{"compound": "Ba3FeTiN4", "space_group": "C2/m", "method": "r²SCAN", "ΔEf [eV/atom]": -1.0}
{"compound": "MnPtS4", "space_group": "Imma", "method": "r²SCAN", "V/N [A^3/atom]": 20}
{"compound": "Ti6Fe7Zn5", "space_group": "P63/mmc", "method": "r²SCAN", "V/N [A^3/atom]": 14}
{"compound": "WBeB", "space_group": "Pnma", "method": "r²SCAN", "ρ [g/cm^3]": 11.92, "formation energy with respect to competing phases [meV atom⁻¹]": 33, "cohesive energy Ec [eV/atom]": 6.30, "total density of states (TDOS) at EF [per eV per atom]": 0.28}
{"compound": "Ba3SrAl2Os2O12", "space_group": "Pn-3m", "method": "r²SCAN", "ρ [g/cm^3]": 7.69, "formation energy with respect to competing phases [meV atom⁻¹]": 32, "cohesive energy Ec [eV/atom]": 5.83}
{"compound": "SrIn2GeO6", "space_group": "P-1", "method": "r²SCAN", "magnetic moment per atom [μB per atom]": 0.0}
{"compound": "K3Ag5F16", "space_group": "P422", "method": "r²SCAN", "magnetic moment per atom [μB per atom]": 0.0}
{"compound": "Ba2Al2Se5", "space_group": "C2/c", "method": "r²SCAN", "V/N [A^3/atom]": 31}
{"compound": "CaIr2", "space_group": "P63/mmc", "method": "r²SCAN", "ρ [g/cm^3]": 13.28, "cohesive energy Ec [eV/atom]": 5.99, "total density of states (TDOS) at EF [per eV per atom]": 0.696}
{"compound": "HfMo2O6", "space_group": "Pbcn", "method": "r²SCAN", "ρ [g/cm^3]": 7.55, "formation energy with respect to competing phases [meV atom⁻¹]": 41, "cohesive energy Ec [eV/atom]": 6.48, "total density of states (TDOS) at EF [per eV per atom]": 0.15}
{"compound": "Ni3As2", "space_group": "Cmcm", "method": "r2SCAN+rVV10", "ρ [g/cm^3]": 8.37, "cohesive energy Ec [eV/atom]": 4.46, "total density of states (TDOS) at EF [per eV per atom]": 0.493, "expt.": "Ni3As2 (tetragonal): density = 7.86 g/cm³ (273 K)"}
{"compound": "In2Ga11N8", "space_group": "R3m", "system": "no spin", "method": "r²SCAN", "V/N [A^3/atom]": 14}